First-principles data

cubic barium zirconate [No. 221], under biaxial strain of -1% in the (110) plane / GLLB-SC / effective mass of electrons 0.57 m_0
tetragonal cobalt niobate [No. 136] / r²SCAN+rVV10 (remark: doubtful) / effective mass of electrons 1.74 m_0
monoclinic C20H8N2S4 [No. 4], P = 1.5 GPa / rev-vdW-DF2 (remark: doubtful) / effective mass of electrons 8.03 m_0
rhombohedral CdPb7Te8 [No. 160] / DFT (r2SCAN) / effective mass of electrons 0.54 m_0
trigonal La2SnBr2 [No. 164] / MVS / effective mass of electrons 0.34 m_0
monoclinic YSc6InN8 [No. 12], under biaxial strain of +2% in the (001) plane / DFT-PBEsol / effective mass of electrons 0.26 m_0
monoclinic C10H10F6BrN2P [No. 12] / HSE06+D3 (remark: doubtful) / effective mass of electrons 3.03 m_0
orthorhombic BeCd2SSe2 [No. 44] / DFT (r2SCAN) / effective mass of electrons 0.16 m_0
ilmenite-type zinc metatitanate, -1% axial strain in the [0001] direction / DFT-PBEsol (remark: doubtful) / effective mass of electrons 3.19 m_0
rhombohedral ordered Mg0.6Hg0.4Se [No. 160] / DFT (r2SCAN) / effective mass of electrons 0.09 m_0
rhombohedral Ga2Al5P7 [No. 160], -1% axial strain in the [11-20] direction / DFT-PBEsol (remark: doubtful) / effective mass of electrons 0.34 m_0
tetragonal hafnium silicate [No. 115] / MS2 / effective mass of electrons 0.34 m_0
AgSbS16F6 [C2/c] / DFT (LDA) / effective mass of electrons 2.64 m_0
YInGaN3 [Imm2] / DFT-PBEsol / effective mass of electrons 0.10 m_0
orthorhombic YAl2GaN4 [No. 65], in the ScAl2GaN4 lattice / mTASK / effective mass of electrons 0.41 m_0
triclinic C20H16 [No. 2], P = 1.5 GPa / TPSS / effective mass of electrons 4.13 m_0
trigonal In3Al3P4As2 [No. 156] / hybrid DFT (HSE06) / effective mass of electrons 0.34 m_0
PbMgSeTe [Pmn21] / LMBJ / effective mass of electrons 0.31 m_0
rhombohedral ordered Hf0.75Zr0.25O2 [No. 166], P = 15 GPa / DFT (r2SCAN) / effective mass of electrons 1.10 m_0
triclinic C5H10N2O7P2 [No. 2], P = 4 GPa / r²SCAN+D3(BJ) (remark: doubtful) / effective mass of electrons 4.26 m_0
Sr3Ga3Ge2TaO14 [P321] / DFT (r2SCAN) / effective mass of electrons 0.45 m_0
orthorhombic PZO [No. 38], +4.5% [100]/[010] shear strain / mBJ / effective mass of electrons 0.43 m_0
beta-NaFeO2-type zinc germanium nitride, +1.5% axial strain in the [100] direction / DFT-PBEsol / effective mass of electrons 0.17 m_0
trigonal Sn2Cd6S7Se [No. 156] / GLLB-SC / effective mass of electrons 0.36 m_0
rhombohedral SnGeO3 [No. 148], +1% axial strain in the [11-20] direction / rev-vdW-DF2 (remark: doubtful) / effective mass of electrons 0.90 m_0
carbon dioxide phase III, P = 2 GPa / DFT (LDA) / effective mass of electrons 1.22 m_0
Ca2Pb4Se3S3 [P2/m] / hybrid DFT (HSE06) / effective mass of electrons 0.23 m_0
trigonal W2MoS5Te [No. 156] / vdW-DF2 / effective mass of electrons 0.45 m_0
rhombohedral Mg4Zn3O7 [No. 166], under biaxial strain of -1% in the (0001) plane / DFT (LDA) / effective mass of electrons 0.32 m_0
orthorhombic Y3GaO6 [No. 36], under biaxial strain of -1% in the (001) plane / DFT (r2SCAN) / effective mass of electrons 0.48 m_0
rhombohedral In6GaP7 [No. 146] / DFT-PBEsol / effective mass of electrons 0.05 m_0
monoclinic C7H10O5 [No. 4] / MS-PBEl / effective mass of electrons 4.01 m_0